Crystal, System, Functional, Remark, Result
amorphous 5:1:3 indium-gallium-zinc oxide, "O atom (neighbours Zn at 1.92 Å (which has 5 O), In at 2.12 Å (5 O), Zn at 2.13 Å (4 O), In at 2.17 Å (6 O); 2.51 Å from the defect) at interstitial H (charge -1; as H on metal; nearest metals Zn at 1.7 Å, In at 1.9 Å, In at 2.7 Å, In at 3.3 Å and Ga at 3.3 Å)", r²SCAN, "not checked against measurements; a learned potential made the glass; usually not the lowest form at this charge; without the cell's charged background, about 0.2 eV higher per unit of positive charge; with the core hole its sign may differ", initial-state O 1s core-level shift (CLS) from the mean O binding energy in the defect-free film -0.51 eV; initial-state chemical shift of the O 1s XPS binding energy from the same atom's defect-free value -0.75 eV
amorphous InZnO_x (In/Zn = 1/1), "O atom (bonded to 2 In and 2 Zn; 3.09 Å from the defect) at an O vacancy (charge +2; the missing O was bonded to 2 In and 2 Zn; nearest metals Zn at 2.4 Å, In at 2.5 Å, Zn at 2.7 Å, In at 2.8 Å and Zn at 2.9 Å)", r²SCAN, "not checked against measurements; a learned potential made the glass; without the cell's charged background, about 0.2 eV higher per unit of positive charge; with the core hole its sign may differ", initial-state O 1s core-level shift (CLS) from the mean O binding energy in the defect-free film -0.32 eV; initial-state chemical shift of the O 1s XPS binding energy from the same atom's defect-free value 0.08 eV
amorphous InGaO_x (In/Ga = 2/1), "O atom (bonded to 2 In and 1 Ga; 2.95 Å from the defect) at an O vacancy (charge 0; the missing O was bonded to 2 In and 2 Ga; nearest metals In at 1.7 Å, Ga at 1.7 Å, In at 2.1 Å, Ga at 2.9 Å and Ga at 3.6 Å)", r²SCAN, not checked against measurements; a learned potential made the glass; includes a lasting rearrangement of the glass; with the core hole its sign may differ, initial-state O 1s core-level shift (CLS) from the mean O binding energy in the defect-free film -0.39 eV; initial-state chemical shift of the O 1s XPS binding energy from the same atom's defect-free value -0.19 eV
amorphous GaZnO_x (Ga/Zn = 2/1), "O atom (bonded to 2 Ga and 1 Zn; 3.84 Å from the defect) at an O vacancy (charge +2; the missing O was bonded to 3 Ga; nearest metals Ga at 2.3 Å, Ga at 2.4 Å, Ga at 2.7 Å, Zn at 2.9 Å and Ga at 3.1 Å)", r²SCAN, "not checked against measurements; a learned potential made the glass; includes a lasting rearrangement of the glass; without the cell's charged background, about 0.2 eV higher per unit of positive charge; with the core hole its sign may differ", initial-state O 1s core-level shift (CLS) from the mean O binding energy in the defect-free film -0.37 eV; initial-state chemical shift of the O 1s XPS binding energy from the same atom's defect-free value -0.44 eV
amorphous GaZnO_x (Ga/Zn = 1/1), "O atom (bonded to 2 Ga and 2 Zn; 3.30 Å from the defect) at an O vacancy holding one H (charge -1; as H on metal; the missing O was bonded to 1 Ga and 2 Zn; nearest metals Ga at 1.7 Å, Zn at 2.0 Å, Zn at 2.3 Å, Zn at 2.8 Å and Ga at 3.6 Å)", r²SCAN, "not checked against measurements; a learned potential made the glass; it may ionize in a larger cell; metals trap two of the electrons; without the cell's charged background, about 0.2 eV higher per unit of positive charge; with the core hole its sign may differ", initial-state O 1s core-level shift (CLS) from the mean O binding energy in the defect-free film 0.17 eV; initial-state chemical shift of the O 1s XPS binding energy from the same atom's defect-free value 0.30 eV
amorphous 3:2:1 indium-gallium-zinc oxide, "O atom (bonded to 2 In, 1 Ga and 1 Zn; 3.57 Å from the defect) at an O vacancy with two H 2.1 and 4.1 Å away (charge +2; as one H on metal and a hydroxyl; the missing O was bonded to 1 In and 2 Ga; the metals nearest to the vacant site are Ga at 2.4 Å, In at 2.5 Å, Ga at 2.6 Å, In at 3.2 Å and In at 3.3 Å)", r²SCAN, "not checked against measurements; a learned potential made the glass; without the cell's charged background, about 0.2 eV higher per unit of positive charge; with the core hole its sign may differ", initial-state O 1s core-level shift (CLS) from the mean O binding energy in the defect-free film 0.62 eV; initial-state chemical shift of the O 1s XPS binding energy from the same atom's defect-free value 0.23 eV
amorphous In-Ga oxide (In:Ga = 1:5), "O atom (bonded to 3 Ga; 2.70 Å from the defect) at an O vacancy holding one H (charge -1; as H on metal; the missing O was bonded to 1 In and 2 Ga; nearest metals Ga at 1.4 Å, Ga at 1.6 Å, In at 2.4 Å, Ga at 2.8 Å and Ga at 3.4 Å)", r²SCAN, "not checked against measurements; a learned potential made the glass; metals trap two of the electrons, and in HSE06 such forms are almost never as stable as charge +1; without the cell's charged background, about 0.2 eV higher per unit of positive charge; with the core hole its sign may differ", initial-state O 1s core-level shift (CLS) from the mean O binding energy in the defect-free film 0.12 eV; initial-state chemical shift of the O 1s XPS binding energy from the same atom's defect-free value -0.16 eV
amorphous InZnO_x (In/Zn = 2/1), "O atom (bonded to 4 In; 2.59 Å from the defect) at interstitial H (charge -1; as H on metal; nearest metals In at 1.8 Å, In at 1.8 Å, In at 3.2 Å, In at 3.5 Å and In at 3.6 Å)", r²SCAN, "not checked against measurements; a learned potential made the glass; usually not the lowest form at this charge; includes a lasting rearrangement of the glass; without the cell's charged background, about 0.2 eV higher per unit of positive charge; with the core hole its sign may differ", initial-state O 1s core-level shift (CLS) from the mean O binding energy in the defect-free film 0.18 eV; initial-state chemical shift of the O 1s XPS binding energy from the same atom's defect-free value 0.03 eV
amorphous form of Ga₂O₃, "O atom (bonded to 3 Ga; 3.81 Å from the defect) at an O vacancy holding two H (charge +2; as one H on metal and a hydroxyl; the missing O was bonded to 3 Ga; nearest metals Ga at 1.9 Å, Ga at 2.3 Å, Ga at 2.5 Å, Ga at 2.7 Å and Ga at 2.9 Å)", r²SCAN, "not checked against measurements; a learned potential made the glass; without the cell's charged background, about 0.2 eV higher per unit of positive charge; with the core hole its sign may differ", initial-state O 1s core-level shift (CLS) from the mean O binding energy in the defect-free film -0.22 eV; initial-state chemical shift of the O 1s XPS binding energy from the same atom's defect-free value -0.08 eV
amorphous 1:2:1 indium-gallium-zinc oxide, "O atom (bonded to 2 Ga and 1 Zn; 3.09 Å from the defect) at an O vacancy (charge +2; the missing O was bonded to 1 In and 2 Zn; nearest metals Zn at 2.0 Å, In at 2.0 Å, Zn at 2.1 Å, Ga at 3.5 Å and In at 3.7 Å)", r²SCAN, "not checked against measurements; a learned potential made the glass; includes a lasting rearrangement of the glass; without the cell's charged background, about 0.2 eV higher per unit of positive charge; with the core hole its sign may differ", initial-state O 1s core-level shift (CLS) from the mean O binding energy in the defect-free film 1.12 eV; initial-state chemical shift of the O 1s XPS binding energy from the same atom's defect-free value 0.40 eV
amorphous GaZnO_x (Ga/Zn = 5/1), "O atom (bonded to 2 Ga and 1 Zn; 3.63 Å from the defect) at an O vacancy holding one H (charge +1; as H on metal; the missing O was bonded to 2 Ga and 1 Zn; nearest metals Ga at 1.7 Å, Zn at 2.0 Å, Ga at 2.5 Å, Ga at 2.8 Å and Ga at 3.2 Å)", r²SCAN, "not checked against measurements; a learned potential made the glass; without the cell's charged background, about 0.2 eV higher per unit of positive charge; with the core hole its sign may differ", initial-state O 1s core-level shift (CLS) from the mean O binding energy in the defect-free film -0.38 eV; initial-state chemical shift of the O 1s XPS binding energy from the same atom's defect-free value 0.12 eV
amorphous InZnO_x (In/Zn = 5/1), "O atom (bonded to 2 In and 2 Zn; 3.02 Å from the defect) at interstitial H (charge +1; as a hydroxyl; nearest metals Zn at 2.5 Å, Zn at 2.5 Å, In at 2.7 Å, In at 2.7 Å and In at 2.8 Å)", r²SCAN, "not checked against measurements; a learned potential made the glass; without the cell's charged background, about 0.2 eV higher per unit of positive charge; with the core hole its sign may differ", initial-state O 1s core-level shift (CLS) from the mean O binding energy in the defect-free film -0.26 eV; initial-state chemical shift of the O 1s XPS binding energy from the same atom's defect-free value -0.14 eV
amorphous In-Ga-Zn oxide (In:Ga:Zn = 3:1:2), "O atom (bonded to 1 Ga and 3 Zn; 3.72 Å from the defect) at an O vacancy holding one H (charge -1; as H on metal; the missing O was bonded to 3 In; nearest metals In at 1.9 Å, In at 2.2 Å, In at 2.2 Å, Zn at 3.5 Å and Zn at 3.5 Å)", r²SCAN, "not checked against measurements; a learned potential made the glass; it may ionize in a larger cell; metals trap two of the electrons, and in HSE06 such forms are almost never as stable as charge +1; includes a lasting rearrangement of the glass; without the cell's charged background, about 0.2 eV higher per unit of positive charge; with the core hole its sign may differ", initial-state O 1s core-level shift (CLS) from the mean O binding energy in the defect-free film -0.15 eV; initial-state chemical shift of the O 1s XPS binding energy from the same atom's defect-free value 0.12 eV
amorphous InZnO_x (In/Zn = 1/2), "O atom (bonded to 1 In and 4 Zn; 2.67 Å from the defect) at an O vacancy holding one H (charge +1; as H on metal; the missing O was bonded to 3 Zn; nearest metals Zn at 1.7 Å, Zn at 1.8 Å, Zn at 2.7 Å, Zn at 2.9 Å and Zn at 3.2 Å)", r²SCAN, "not checked against measurements; a learned potential made the glass; without the cell's charged background, about 0.2 eV higher per unit of positive charge; with the core hole its sign may differ", initial-state O 1s core-level shift (CLS) from the mean O binding energy in the defect-free film 0.10 eV; initial-state chemical shift of the O 1s XPS binding energy from the same atom's defect-free value 0.12 eV
amorphous 1:1:2 indium-gallium-zinc oxide, "O atom (bonded to 2 In and 2 Zn; 3.11 Å from the defect) at interstitial H (charge -1; as a hydroxyl; nearest metals Zn at 2.4 Å, Zn at 2.4 Å, Zn at 2.5 Å, Zn at 2.8 Å and In at 2.9 Å)", r²SCAN, "not checked against measurements; a learned potential made the glass; it may ionize in a larger cell; metals trap two of the electrons, and in HSE06 such forms are almost never as stable as charge +1; includes a lasting rearrangement of the glass; without the cell's charged background, about 0.2 eV higher per unit of positive charge; with the core hole its sign may differ", initial-state O 1s core-level shift (CLS) from the mean O binding energy in the defect-free film 0.05 eV; initial-state chemical shift of the O 1s XPS binding energy from the same atom's defect-free value -0.03 eV
amorphous GaZnO_x (Ga/Zn = 1/2), "O atom (bonded to 1 Ga and 3 Zn; 3.02 Å from the defect) at interstitial H (charge +1; as a hydroxyl; nearest metals Zn at 2.4 Å, Ga at 2.4 Å, Zn at 2.5 Å, Zn at 2.7 Å and Ga at 2.9 Å)", r²SCAN, "not checked against measurements; a learned potential made the glass; without the cell's charged background, about 0.2 eV higher per unit of positive charge; with the core hole its sign may differ", initial-state O 1s core-level shift (CLS) from the mean O binding energy in the defect-free film 0.16 eV; initial-state chemical shift of the O 1s XPS binding energy from the same atom's defect-free value -0.13 eV
amorphous In-Ga-Zn oxide (In:Ga:Zn = 2:3:1), "O atom (bonded to 2 In, 1 Ga and 1 Zn; 3.05 Å from the defect) at interstitial H (charge +1; as a hydroxyl; nearest metals Ga at 2.5 Å, In at 2.7 Å, In at 2.9 Å, Zn at 3.1 Å and Ga at 3.1 Å)", r²SCAN, "not checked against measurements; a learned potential made the glass; without the cell's charged background, about 0.2 eV higher per unit of positive charge; with the core hole its sign may differ", initial-state O 1s core-level shift (CLS) from the mean O binding energy in the defect-free film 0.33 eV; initial-state chemical shift of the O 1s XPS binding energy from the same atom's defect-free value 0.14 eV
amorphous In-Ga-Zn oxide (In:Ga:Zn = 1:4:1), "O atom (bonded to 3 Ga; 2.94 Å from the defect) at interstitial H (charge +1; as a hydroxyl; nearest metals Ga at 2.4 Å, Ga at 2.4 Å, Zn at 2.4 Å, Ga at 2.8 Å and Zn at 3.1 Å)", r²SCAN, "not checked against measurements; a learned potential made the glass; without the cell's charged background, about 0.2 eV higher per unit of positive charge; with the core hole its sign may differ", initial-state O 1s core-level shift (CLS) from the mean O binding energy in the defect-free film 0.05 eV; initial-state chemical shift of the O 1s XPS binding energy from the same atom's defect-free value 0.08 eV
amorphous In-Ga oxide (In:Ga = 1:2), "O atom (bonded to 2 In and 2 Ga; 4.00 Å from the defect) at interstitial H (charge +1; as a hydroxyl; nearest metals Ga at 2.4 Å, Ga at 2.5 Å, In at 2.5 Å, Ga at 2.6 Å and In at 2.8 Å)", r²SCAN, "not checked against measurements; a learned potential made the glass; without the cell's charged background, about 0.2 eV higher per unit of positive charge; with the core hole its sign may differ", initial-state O 1s core-level shift (CLS) from the mean O binding energy in the defect-free film 0.09 eV; initial-state chemical shift of the O 1s XPS binding energy from the same atom's defect-free value 0.13 eV
amorphous form of In₂O₃, "O atom (bonded to 4 In; 2.82 Å from the defect) at interstitial H (charge -1; as a hydroxyl; nearest metals In at 2.5 Å, In at 2.6 Å, In at 2.6 Å, In at 2.7 Å and In at 3.0 Å)", r²SCAN, "not checked against measurements; a learned potential made the glass; it may ionize in a larger cell; metals trap two of the electrons, and in HSE06 such forms are almost never as stable as charge +1; includes a lasting rearrangement of the glass; without the cell's charged background, about 0.2 eV higher per unit of positive charge; with the core hole its sign may differ", initial-state O 1s core-level shift (CLS) from the mean O binding energy in the defect-free film 0.09 eV; initial-state chemical shift of the O 1s XPS binding energy from the same atom's defect-free value 0.11 eV
InGaZnO₄ quenched into the amorphous state at 3 K ps⁻¹, "O atom (bonded to 2 In and 2 Ga; to 2 In and 1 Ga without the defect; 3.20 Å from the defect) at an O vacancy (charge 0; the missing O was bonded to 2 In and 2 Zn; nearest metals In at 1.9 Å, In at 1.9 Å, Zn at 2.2 Å, Zn at 2.3 Å and Ga at 3.4 Å)", r²SCAN, not checked against measurements; a learned potential made the glass; with the core hole its sign may differ, initial-state O 1s core-level shift (CLS) from the mean O binding energy in the defect-free film 0.43 eV; initial-state chemical shift of the O 1s XPS binding energy from the same atom's defect-free value 0.41 eV
amorphous 1:1:4 indium-gallium-zinc oxide, "O atom (bonded to 1 In and 3 Zn; 3.12 Å from the defect) at an O vacancy with one H 3.4 Å away (charge -1; as H on metal; the missing O was bonded to 1 Ga and 2 Zn; the metals nearest to the vacant site are Zn at 1.6 Å, Zn at 1.7 Å, Zn at 2.1 Å, Zn at 2.2 Å and Zn at 3.3 Å)", r²SCAN, "not checked against measurements; a learned potential made the glass; it may ionize in a larger cell; metals trap two of the electrons, and in HSE06 such forms are almost never as stable as charge +1; includes a lasting rearrangement of the glass; without the cell's charged background, about 0.2 eV higher per unit of positive charge; with the core hole its sign may differ", initial-state O 1s core-level shift (CLS) from the mean O binding energy in the defect-free film 0.18 eV; initial-state chemical shift of the O 1s XPS binding energy from the same atom's defect-free value -0.03 eV
amorphous InGaO_x (In/Ga = 1/1), "O atom (bonded to 2 In and 1 Ga; to 3 In and 1 Ga without the defect; 3.07 Å from the defect) at an O vacancy (charge +2; the missing O was bonded to 3 In and 1 Ga; nearest metals In at 2.0 Å, In at 2.1 Å, Ga at 2.3 Å, In at 2.5 Å and Ga at 3.3 Å)", r²SCAN, "not checked against measurements; a learned potential made the glass; without the cell's charged background, about 0.2 eV higher per unit of positive charge; with the core hole its sign may differ", initial-state O 1s core-level shift (CLS) from the mean O binding energy in the defect-free film 0.46 eV; initial-state chemical shift of the O 1s XPS binding energy from the same atom's defect-free value 0.05 eV
amorphous InGaO_x (In/Ga = 3/1), "O atom (bonded to 2 In and 2 Ga; 2.77 Å from the defect) at an O vacancy holding one H (charge +1; as H on metal; the missing O was bonded to 3 In; nearest metals In at 2.2 Å, In at 2.5 Å, In at 2.6 Å, In at 2.8 Å and Ga at 3.0 Å)", r²SCAN, "not checked against measurements; a learned potential made the glass; without the cell's charged background, about 0.2 eV higher per unit of positive charge; with the core hole its sign may differ", initial-state O 1s core-level shift (CLS) from the mean O binding energy in the defect-free film 0.59 eV; initial-state chemical shift of the O 1s XPS binding energy from the same atom's defect-free value 0.06 eV
amorphous Ga-Zn oxide (Ga:Zn = 1:5), "O atom (bonded to 1 Ga and 3 Zn; 2.61 Å from the defect) at an O vacancy (charge +2; the missing O was bonded to 5 Zn; nearest metals Zn at 2.3 Å, Zn at 2.3 Å, Zn at 2.4 Å, Zn at 2.6 Å and Zn at 2.7 Å)", r²SCAN, "not checked against measurements; a learned potential made the glass; includes a lasting rearrangement of the glass; without the cell's charged background, about 0.2 eV higher per unit of positive charge; with the core hole its sign may differ", initial-state O 1s core-level shift (CLS) from the mean O binding energy in the defect-free film 0.45 eV; initial-state chemical shift of the O 1s XPS binding energy from the same atom's defect-free value 0.04 eV
amorphous InZnO_x (In/Zn = 1/3), "O atom (bonded to 4 Zn; 3.37 Å from the defect) at an O vacancy holding one H (charge -1; as H on metal; the missing O was bonded to 2 In and 2 Zn; nearest metals Zn at 2.1 Å, In at 2.2 Å, In at 2.3 Å, Zn at 2.8 Å and Zn at 3.0 Å)", r²SCAN, "not checked against measurements; a learned potential made the glass; it may ionize in a larger cell; metals trap two of the electrons, and in HSE06 such forms are almost never as stable as charge +1; without the cell's charged background, about 0.2 eV higher per unit of positive charge; with the core hole its sign may differ", initial-state O 1s core-level shift (CLS) from the mean O binding energy in the defect-free film 0.11 eV; initial-state chemical shift of the O 1s XPS binding energy from the same atom's defect-free value 0.12 eV
amorphous 5:1:6 indium-gallium-zinc oxide, "O atom (neighbours Zn at 1.93 Å (which has 4 O), Zn at 1.94 Å (4 O), Ga at 2.02 Å (5 O), In at 2.25 Å (6 O)), defect-free, quenched sample 6", r²SCAN, not checked against measurements; a learned potential made the glass, initial-state O 1s core-level shift (CLS) from the mean O binding energy in the defect-free film -0.29 eV
amorphous 1:3:2 indium-gallium-zinc oxide, "O atom (bonded to 3 Ga; 2.81 Å from the defect) at an O vacancy holding two H (charge 0; as two H on metals; the missing O was bonded to 1 Ga and 3 Zn; nearest metals Zn at 1.7 Å, Zn at 2.0 Å, Ga at 2.3 Å, Zn at 2.9 Å and Ga at 3.2 Å)", r²SCAN, not checked against measurements; a learned potential made the glass; with the core hole its sign may differ, initial-state O 1s core-level shift (CLS) from the mean O binding energy in the defect-free film -0.08 eV; initial-state chemical shift of the O 1s XPS binding energy from the same atom's defect-free value 0.28 eV
amorphous 3:1:1 indium-gallium-zinc oxide, "O atom (bonded to 2 In and 2 Zn; 3.06 Å from the defect) at interstitial H (charge -1; as H on metal; nearest metals In at 1.9 Å, In at 1.9 Å, Ga at 3.2 Å, Ga at 3.3 Å and Ga at 3.3 Å)", r²SCAN, "not checked against measurements; a learned potential made the glass; usually not the lowest form at this charge; without the cell's charged background, about 0.2 eV higher per unit of positive charge; with the core hole its sign may differ", initial-state O 1s core-level shift (CLS) from the mean O binding energy in the defect-free film 0.12 eV; initial-state chemical shift of the O 1s XPS binding energy from the same atom's defect-free value -0.05 eV